Calculated properties

- silicon, Y interstitial defect (Y_i), total spin moment of 0 μB in the +3 charge state and 1 μB in the +2 charge state: HISS mass-weighted displacement ΔQ between the charge states (+3/+2) 0.79 amu^½ Å, largest displacement of an atom between the charge states (+3/+2) 0.04 Å
- quartz (silicon dioxide) [#154], Ir-on-Si substitution (Ir_Si), μ_tot(q = +1) = 2 μB, μ_tot(q = 0) = 3 μB, q = +1 in a metastable atomic configuration: DD-r2SCAN mass-weighted displacement ΔQ between the charge states (+1/0) 4.31 amu^½ Å, largest displacement of an atom between the charge states (+1/0) 0.33 Å
- monoclinic hafnia, Mg-on-Hf substitution (Mg_Hf), total spin moment of 1 μB in the -1 charge state and 0 μB in the -2 charge state: DD-r2SCAN (remark: one charge is never the lowest (negative U)) mass-weighted displacement ΔQ between the charge states (-1/-2) 3.21 amu^½ Å, largest displacement of an atom between the charge states (-1/-2) 0.17 Å
- interstitial H near the interface of SiO2 on Si0.5Ge0.5(001) strained to Si, 8.4 Å into the Si0.5Ge0.5 from interface 1, bonded to 1 Ge + 1 Si at charge +1, bonded to 1 Si at charge -1: HSE06 (remark: one site in one model; this method missed its lab check; includes rebonding) mass-weighted displacement ΔQ between the charge states (+1/-1) 6.5 amu^½ Å
- gallium(III) nitride, Ga-site vacancy (V_Ga), total spin moment of 1 μB in the -2 charge state and 0 μB in the -3 charge state: HISS mass-weighted displacement ΔQ between the charge states (-2/-3) 1.69 amu^½ Å, largest displacement of an atom between the charge states (-2/-3) 0.11 Å
- beta-silicon nitride, N antisite on the Si site (N_Si), μ_tot(q = -3) = 0 μB, μ_tot(q = -4) = 1 μB, q = -3 in a metastable atomic configuration: r2SCAN (remark: one charge is never the lowest (negative U); the same atoms are lower as another defect; an unsure charge correction) mass-weighted displacement ΔQ between the charge states (-3/-4) 3.79 amu^½ Å, largest displacement of an atom between the charge states (-3/-4) 0.66 Å
- 4H-SiC [P63mc], Mn on Si's site, on the hexagonal site of Si, net spin 4 μB at charge -1 and 5 μB at charge -2: HSE06 mass-weighted displacement ΔQ between the charge states (-1/-2) 0.74 amu^½ Å, largest displacement of an atom between the charge states (-1/-2) 0.08 Å
- zinc-blende Si0.5Ge0.5 [#216], Se-on-Si substitution (Se_Si), chemically ordered alloy, total spin moment of 0 μ_B in the +2 charge state and 1 μ_B in the +1 charge state: DD-r2SCAN mass-weighted displacement ΔQ between the charge states (+2/+1) 0.62 amu^½ Å, largest displacement of an atom between the charge states (+2/+1) 0.02 Å